Calculated properties

Formula, Space group, System, Functional, Remark, Formation energy [eV per atom], observed
LaSn2Pb, P4/mmm, -, MACE-MPA-0 (machine-learned potential), -, -0.53, -
Cu3Sn, P63/mmc, -, MS2, doubtful: it includes the strain energy of another functional's geometry, -0.05, Cu3Sn (ε): formation enthalpy -30 kJ/mol
O1-NiO2, P-3m1, -, rev-vdW-DF2, -, -0.86, -
LiSrSbS3, P21/c, -, PET-OMat-S (machine-learned potential), -, -1.19, -
BaZrAl4Si2Ge2, P2/m, -, MACE-MPA-0 (machine-learned potential), -, -0.21, -
MoReSe4, Cm, "2D sheet, thickness 1 layer", MACE-MPA-0 (machine-learned potential), doubtful: it includes the strain energy of another functional's geometry, -0.45, -
GaBAl10N12, P1, -, PBEsol+D3, doubtful: it includes the strain energy of another functional's geometry, -1.55, -
ordered Ga0.2Al0.8P, I-4, -, SevenNet-l3i5+D3(BJ) (machine-learned potential), -, -0.56, -
CaAg3, Pm-3m, -, PET-OMat-S (machine-learned potential), -, -0.14, -
Au2Ag7Sn3, Amm2, -, PBEsol, -, 0.05, -
HfSi2N4, Pm, -, PBEsol, -, -1.17, -
Na2LiRh3O6, C2/m, -, r2SCAN+D3(BJ)-ATM, -, -1.39, -